First-principles data

Ba2Os2Cu4P5 (space group No. 139)
functional: PBEsol
total magnetic moment per atom: 0.00 μB/atom

CaInGaO4 (space group No. 91)
functional: HSE06
calculated minimum vertical gap between the valence and conduction bands: 3.78 eV

ABW-type CsFeSiO4
functional: r2SCAN+U
total magnetic moment per atom: 0.00 μB/atom

Ni3Pt5 (space group No. 2)
functional: r²SCAN
volume: 13.9 Å^3/atom

La8Sn3BiON2F (space group No. 4), (101) slab
functional: r²SCAN
adsorption energy of intact NH3 (r²SCAN): -0.93 eV

HfNb3Se2 (space group P21/m), (001) surface
functional: r2SCAN+rVV10
surface formation energy: 0.41 J/m^2

Bi2Al4O9 (space group No. 55)
functional: r²SCAN
electron polaron level depth (E_CBM − ε_pol): 1.19 eV
stabilization energy due to electron self-trapping: 0.15 eV

Na3Ga2(PO4)2F3 (space group No. 63)
functional: HSE06
calculated band gap E_g: 6.06 eV

Ca4MgSe5 (space group No. 87)
functional: r²SCAN
ρ: 3.85 g cm⁻³
E_compound − E_competing phases: 27 meV atom⁻¹
cohesive energy: 4.40 eV per atom

Mg2SnSiP4 (space group No. 7), (210) slab
functional: r2SCAN+rVV10
surface formation energy: 0.87 J/m^2

ZrGa2 (space group I41/amd)
functional: r²SCAN
remark: −0.53 eV on another face
energy of hydrogen adsorption with the regularized-restored SCAN (r²SCAN) functional: -0.07 eV

CuGeAsTe (space group No. 12), (001) slab
functional: r2SCAN+rVV10
ΔE_ads (molecularly adsorbed H2O, this calculation's functional): -0.26 eV

Ba3HgMn2(SO4)6 (space group No. 149)
functional: r2SCAN+U
calculated fundamental gap including spin–orbit effects: 3.66 eV

ZnMnF6 (space group R-3), start: r²SCAN
functional: spin-polarised G0W0 from r2SCAN
lowest empty d level relative to the conduction band minimum (G0W0 on top of r²SCAN): 0.00 eV

Sm6Ge2RuS14 (space group No. 4)
functional: r²SCAN
ρ: 5.30 g cm⁻³
E_compound − E_competing phases: -1 meV atom⁻¹

PrLuO3 (space group No. 62)
functional: HSE06
remark: 4f levels left out
calculated minimum vertical gap between the valence and conduction bands: 6.17 eV
calculated fundamental gap including spin–orbit effects: 6.02 eV

Al2SeS (space group No. 160)
functional: DD-r2SCANH with spin-orbit coupling
calculated band gap E_g: 2.77 eV

Lu15AgBi16O48 (space group P1)
functional: HSEsol
total magnetic moment per atom: 0.00 μB/atom

tellurium disulfide (space group No. 147)
functional: rev-vdW-DF2
volume: 24.8 Å^3/atom

brownmillerite Sr2ScGaO5
functional: HSEsol
ΔH_f: -3.01 eV per atom

Al2SbAs (space group R3m), interstitial H
functional: the study of a defect (r2SCAN+rVV10, against HSE06's band edges)
ΔE_f of the defect at midgap under optimal growth conditions for its formation: 1.53 eV

Mo5Al22 (space group No. 43)
functional: r²SCAN
ρ: 4.35 g cm⁻³
E_compound − E_competing phases: 7 meV atom⁻¹
cohesive energy: 4.25 eV per atom
N(E_F): 0.14 per eV per atom

Zn4PS2I (space group No. 121), (110) slab
functional: r²SCAN
surface formation energy: 0.43 J/m^2

zirconium diarsenide (space group No. 164)
functional: r²SCAN
total magnetic moment per atom: 0.00 μB/atom

Ba2PtAu2 (space group No. 63), (010) slab
functional: PBEsol
vacuum work function: 1.83 eV

BaHf2SnSe2S4 (space group No. 31)
functional: r2SCAN+rVV10
ρ: 6.14 g cm⁻³
E_compound − E_competing phases: 46 meV atom⁻¹
cohesive energy: 5.32 eV per atom

PrNiRhAs2 (space group No. 129), (113) slab
functional: r²SCAN
surface formation energy: 1.15 J/m^2

Hg5(SO4)S4 (space group No. 1)
functional: HSE06
calculated band gap E_g: 2.51 eV

Ba2MgUO6 (space group Fm-3m)
functional: r²SCAN
total magnetic moment per atom: 0.00 μB/atom

Ni3Sb5 (space group No. 36)
functional: r²SCAN
ΔH_f: -0.20 eV per atom

Ti6Al4Bi (space group No. 129)
functional: r²SCAN
ρ: 5.30 g cm⁻³
E_compound − E_competing phases: 15 meV atom⁻¹
cohesive energy: 4.45 eV per atom
N(E_F): 0.73 per eV per atom

Ta2N (space group P-31m), (0001) surface
functional: r²SCAN
surface formation energy: 2.82 J/m^2